## the aqueous cleavage of the Si-N bond of Si(NHSiH3)2(NH2)-NHSiH3 (a cluster model of silicon nitride) by HF2⁻, 3 further explicit waters, etchant at 1 mol/L, associative path
r2SCAN-D4/SMD//B3LYP-D4 results
remark: this method missed its lab check
ΔG(separated reactants → adduct IM3) at 25 °C: 30.2 kJ/mol
Gibbs free energy change from the separated reactants to the fourth intermediate (an adduct) at 25 °C: 3.2 kJ/mol

## the aqueous cleavage of the Si-N bond of Si(OSiH3)(NH2)2-NHSiH3 (a cluster model of silicon oxynitride) by H3PO4 with H3O⁺, 3 further explicit waters, etchant at 1 mol/L, its parts already together, associative path
ωB97M-V/C-PCM//B3LYP-D4 results
remark: this method missed its lab check
ΔG(separated reactants → adduct IM3) at 25 °C: -63.0 kJ/mol
G(TS4) − G(separated reactants) for Si-O cleavage at 25 °C: -39.1 kJ/mol
Gibbs free energy change from the separated reactants to the fourth intermediate (an adduct) at 25 °C: -57.1 kJ/mol
Gibbs energy change from the isolated reactants to the fifth transition state (H transfer) at 25 °C: -53.2 kJ/mol
relative Gibbs energy of intermediate 5 (adduct, 25 °C, separated reactants = 0): -52.4 kJ/mol
Gibbs energy of the sixth transition state relative to the separated reactants (Si-O forms, 25 °C): -21.9 kJ/mol